Computed values

Q: What does rev-vdW-DF2 give for H2S adsorbate on a clean CoSi2(111) substrate ending in a Si/Co/Si trilayer (coverage 0.91 per nm², reacted: split into SH (on Co and Si) and H (on Co), 1 S-H bond opened) (remark: not checked against measurements; other products may be lower)?
A: The reaction energy for chemisorption from the gas, with reaction at the surface (negative = exothermic) is -1.73 eV.

Q: What does rev-vdW-DF2//r2SCAN+rVV10 give for CO2 adsorbed on amorphous HfO2 with 6.7 OH per nm² (coverage 0.84 per nm², reacted: CHO3 (with OH from the surface, on Hf)) (remark: not checked against measurements; one small patch, and a learned potential made the glass; other products may be lower)?
A: The reaction energy for chemisorption from the gas, with reaction at the surface (negative = exothermic) is -0.45 eV.

Q: What does r2SCAN+rVV10 give for BCl3/Si(100)-p(2×2), clean surface with buckled dimers (coverage 0.85 per nm², reacted: split into BCl2 (on Si) and Cl (on Si), 1 B-Cl bond opened) (remark: this method missed its lab check; other products may be lower)?
A: The reaction energy for chemisorption from the gas, with reaction at the surface (negative = exothermic) is -2.37 eV.

Task: estimate the RPBE-D3//r2SCAN+rVV10 result for AlMe3 adsorbed on fluorinated wurtzite ZnO(0001), with 5.6 bridging F per nm² (coverage 0.92 per nm², reacted: split into AlC2H6 (on F and Zn) and CH3 (on Zn), 1 Al-C bond opened) (remark: not checked against measurements; the slab has an unscreened polarization field; counts from the monomer, though the vapour can be largely dimers; other products may be lower).
Answer: reaction energy for chemisorption from the gas, with reaction at the surface (negative = exothermic) -3.01 eV

Task: estimate the r2SCAN+rVV10 result for AlEt3 adsorbed on Si0.5Ge0.5(100)-(2×1), with one H on each dimer atom (coverage 0.82 per nm², reacted: split into AlC4H10 (on Ge) and C2H5 (on Si), 1 Al-C bond opened) (remark: not checked against measurements; one random arrangement of the alloy; counts from the monomer, though the vapour can be largely dimers; other products may be lower).
Answer: reaction energy for chemisorption from the gas, with reaction at the surface (negative = exothermic) -0.98 eV

Task: estimate the RPBE-D3//r2SCAN+rVV10 result for Ta(NtBu)(NMe2)3 adsorbed on α-cristobalite SiO2(101) with 4.9 single silanols per nm² (coverage 0.61 per nm², reacted: TaC10H29N4 (with H2 from the surface, on O)) (remark: the same calculation in r2SCAN+rVV10 missed its lab check; other products may be lower).
Answer: reaction energy for chemisorption from the gas, with reaction at the surface (negative = exothermic) -2.61 eV

Task: estimate the rev-vdW-DF2 result for HexSH adsorbed on bare Ru(0001) (coverage 0.99 per nm², reacted: split into C6H13S (on Ru) and H (on Ru), 1 S-H bond opened) (remark: the same calculation in r2SCAN+rVV10 missed its lab check; other products may be lower).
Answer: reaction energy for chemisorption from the gas, with reaction at the surface (negative = exothermic) -3.41 eV

Q: What does HSE06-D3//r2SCAN+rVV10 give for NH2 adsorption on OH- and H-covered Ge(100)-2×1, one OH and one H per dimer, all OH on the same side of the row (coverage 0.78 per nm², reacted: NH3 (with H from the surface, unbound)) (remark: not checked against measurements; other products may be lower)?
A: The reaction energy for chemisorption from the gas, with reaction at the surface (negative = exothermic) is -2.40 eV.

Task: estimate the rev-vdW-DF2 result for BuSH adsorbed on bare β-Mo2N(001) (coverage 0.69 per nm², reacted: split into C4H9S (on Mo) and H (on Mo), 1 S-H bond opened) (remark: the same calculation in r2SCAN+rVV10 missed its lab check; the surface is metastable, as it has a lower form; other products may be lower).
Answer: reaction energy for chemisorption from the gas, with reaction at the surface (negative = exothermic) -2.96 eV

Task: estimate the ωB97M-V//r2SCAN+rVV10 result for SiMe3Cl adsorbed on amorphous Al2O3 with 7.2 OH per nm² (coverage 0.90 per nm², reacted: split into SiC3H9 (on O) and Cl (unbound), 1 Si-Cl bond opened) (remark: not checked against measurements; one small patch, and a learned potential made the glass; the surface is metastable, as it has a lower form; other products may be lower).
Answer: reaction energy for chemisorption from the gas, with reaction at the surface (negative = exothermic) -1.64 eV

Task: estimate the HSE06-D3//r2SCAN+rVV10 result for adsorption system of CH2 on hydroxylated TiO2(001) (anatase), 4.7 terminal OH nm^-2 (coverage 0.78 per nm², reacted: CH3 (with H from the surface, on O)) (remark: not checked against measurements; the real surface's reconstruction is left out; other products may be lower).
Answer: reaction energy for chemisorption from the gas, with reaction at the surface (negative = exothermic) -3.70 eV

Q: What does r2SCAN+rVV10 give for CF3COOH adsorbed on bare θ-TaN(0001), ending in Ta (coverage 1.12 per nm², reacted: split into C2HOF3 (on Ta) and O (on Ta), 1 C-O bond opened) (remark: this method missed its lab check; the surface is metastable, as it has a lower form; other products may be lower)?
A: The reaction energy for chemisorption from the gas, with reaction at the surface (negative = exothermic) is -5.50 eV.

Q: What does rev-vdW-DF2//r2SCAN+rVV10 give for hexafluoroacetylacetone (enol) adsorbed on bare β-Ga2O3(010) (coverage 0.73 per nm², reacted: split into C5HO2F6 (on Ga and O) and H (on O), 1 O-H bond opened) (remark: not checked against measurements; the surface is metastable, as it has a lower form; other products may be lower)?
A: The reaction energy for chemisorption from the gas, with reaction at the surface (negative = exothermic) is -2.57 eV.

Task: estimate the RPBE-D3//r2SCAN+rVV10 result for Si(nPr)Cl3 adsorbed on bare Cu2O(111) (coverage 0.81 per nm², reacted: split into SiC3H7Cl2 (on Cu and O) and Cl (on Cu), 1 Si-Cl bond opened) (remark: not checked against measurements; other products may be lower).
Answer: reaction energy for chemisorption from the gas, with reaction at the surface (negative = exothermic) -2.44 eV

Q: What does vdW-DF2 give for SF6 adsorbed on a bare NiSi(010) slab, Pnma convention with the shortest lattice constant along b (coverage 0.89 per nm², reacted: split into SF3 (on Ni) and 3 × F (on Si), 3 S-F bonds opened) (remark: not checked against measurements; the thin slab distorts; the surface is metastable, as it has a lower form; other products may be lower)?
A: The reaction energy for chemisorption from the gas, with reaction at the surface (negative = exothermic) is -7.11 eV.

Q: What does r2SCAN+rVV10 give for N2O adsorbed on the clean RuAl(110) surface (coverage 1.00 per nm², reacted: split into N2 (on Ru) and O (on Al and Ru), 1 N-O bond opened) (remark: this method missed its lab check; other products may be lower)?
A: The reaction energy for chemisorption from the gas, with reaction at the surface (negative = exothermic) is -4.81 eV.

Task: estimate the vdW-DF2 result for HexSH adsorbed on bare Mo(110) (coverage 0.89 per nm², reacted: split into C6H13S (on Mo) and H (on Mo), 1 S-H bond opened) (remark: the same calculation in r2SCAN+rVV10 missed its lab check; other products may be lower).
Answer: reaction energy for chemisorption from the gas, with reaction at the surface (negative = exothermic) -2.77 eV

Q: What does r2SCAN+rVV10 give for GeH4 adsorbed at the bare TiN(111) surface terminated by Ti atoms (coverage 1.08 per nm², reacted: split into GeH (on Ti) and 3 × H (on Ti), 3 Ge-H bonds opened) (remark: this method missed its lab check; may include a change of the slab's magnetic state; the slab's magnetism is unchecked; the slab's magnetism is probably much exaggerated)?
A: The reaction energy for chemisorption from the gas, with reaction at the surface (negative = exothermic) is -6.14 eV.

Q: What does RPBE-D3//r2SCAN+rVV10 give for SiH(NMe2)3 adsorbed on bare rutile SnO2(110) (coverage 0.78 per nm², reacted: split into SiC6H18N3 (on O and Sn) and H (on O), 1 Si-H bond opened) (remark: not checked against measurements; electrons probably enter the slab's conduction band, so it's sensitive to the cell and method; depends on the slab's thickness; other products may be lower)?
A: The reaction energy for chemisorption from the gas, with reaction at the surface (negative = exothermic) is -3.98 eV.

Q: What does RPBE-D3//r2SCAN+rVV10 give for XeF2/h-BN (freestanding monolayer) (coverage 0.74 per nm², reacted: split into Xe (unbound) and 2 × F (on B), 2 Xe-F bonds opened) (remark: not checked against measurements; other products may be lower)?
A: The reaction energy for chemisorption from the gas, with reaction at the surface (negative = exothermic) is -0.47 eV.

Task: estimate the rev-vdW-DF2//r2SCAN+rVV10 result for the HF + clean bixbyite Y2O3(111) system (coverage 0.52 per nm², reacted: split into F (on Y) and H (on O), 1 F-H bond opened) (remark: not checked against measurements).
Answer: reaction energy for chemisorption from the gas, with reaction at the surface (negative = exothermic) -2.82 eV

Task: estimate the r2SCAN+rVV10 result for HfCp(NMe2)3 adsorbed on W(110), with half a layer of O in threefold hollows (2×1) (coverage 0.88 per nm², reacted: split into HfC9H17N2 (on O and W) and C2H6N (on W), 1 Hf-N bond opened) (remark: not checked against measurements; other products may be lower).
Answer: reaction energy for chemisorption from the gas, with reaction at the surface (negative = exothermic) -2.56 eV

Q: What does ωB97M-V//r2SCAN+rVV10 give for H2S on the hydroxylated (0001) surface of hexagonal La2O3 carrying 10.0 OH groups per nm² (coverage 0.83 per nm², reacted: split into SH (on La) and H (on O), 1 S-H bond opened) (remark: not checked against measurements; one of several forms of this termination; the surface is metastable, as it has a lower form; other products may be lower)?
A: The reaction energy for chemisorption from the gas, with reaction at the surface (negative = exothermic) is -1.28 eV.

Task: estimate the RPBE result for PH3 adsorbed on bare Rh(111) (coverage 1.01 per nm², reacted: split into PH (on Rh) and 2 × H (on Rh), 2 P-H bonds opened) (remark: the same calculation in r2SCAN+rVV10 missed its lab check; other products may be lower).
Answer: reaction energy for chemisorption from the gas, with reaction at the surface (negative = exothermic) -2.49 eV

Q: What does r2SCAN+rVV10 give for HCl adsorbed on AlN(10-10), with one OH on each top Al and one H on each top N (coverage 1.08 per nm², reacted: split into Cl (unbound) and H (on O), 1 Cl-H bond opened) (remark: not checked against measurements; the surface is metastable, as it has a lower form)?
A: The reaction energy for chemisorption from the gas, with reaction at the surface (negative = exothermic) is -0.81 eV.

Task: estimate the rev-vdW-DF2 result for TaCl5 on Ir(111) with one fcc-hollow O per four surface Ir atoms in a (2×2) arrangement (coverage 0.98 per nm², reacted: split into TaCl4 (on Ir and O) and Cl (on Ir), 1 Ta-Cl bond opened) (remark: not checked against measurements; other products may be lower).
Answer: reaction energy for chemisorption from the gas, with reaction at the surface (negative = exothermic) -3.04 eV

Task: estimate the rev-vdW-DF2 result for adsorbed N2O on bare Pt(111) (coverage 0.94 per nm², reacted: split into N2 (on Pt) and O (on Pt), 1 N-O bond opened) (remark: the same calculation in r2SCAN+rVV10 missed its lab check; other products may be lower).
Answer: reaction energy for chemisorption from the gas, with reaction at the surface (negative = exothermic) -1.44 eV

Q: What does rev-vdW-DF2 give for trimethyl(pyrrolidino)silane adsorbed on bare Co(0001) (coverage 0.68 per nm², reacted: split into SiC6H14N (on Co) and CH3 (on Co), 1 Si-C bond opened) (remark: the same calculation in r2SCAN+rVV10 missed its lab check; other products may be lower)?
A: The reaction energy for chemisorption from the gas, with reaction at the surface (negative = exothermic) is -1.54 eV.

Task: estimate the r2SCAN+rVV10 result for N atom adsorbed on bare RuO2(110) (coverage 0.85 per nm², reacted: NO (with O from the surface, on Ru)) (remark: this method missed its lab check; the slab's magnetism is unchecked; the slab's magnetism is probably much exaggerated; other products may be lower).
Answer: reaction energy for chemisorption from the gas, with reaction at the surface (negative = exothermic) -3.89 eV

Q: What does RPBE-D3//r2SCAN+rVV10 give for atomic Cl adsorbed on GaN(0001), with H on three in four of the top Ga atoms (coverage 0.95 per nm², reacted: on 1 Ga, H2 came loose from the slab, and in the surface 2 Ga-H bonds opened and 1 H-H bond formed) (remark: not checked against measurements; the slab has an unscreened polarization field; other products may be lower)?
A: The reaction energy for chemisorption from the gas, with reaction at the surface (negative = exothermic) is -2.40 eV.